{"compound": "Bi on Ru's site in amorphous Ru72B28", "system": "mean over sites", "method": "RPBE on r²SCAN geometries", "remark": "not checked against measurements; a learned potential made the glass; other atoms move most in some hops; some hops end in hardly any well; only 1 site gave a value; sites were chosen for an easy hop of the host's atom", "energy barrier for hopping into an adjacent Ru vacancy [eV]": 0.26}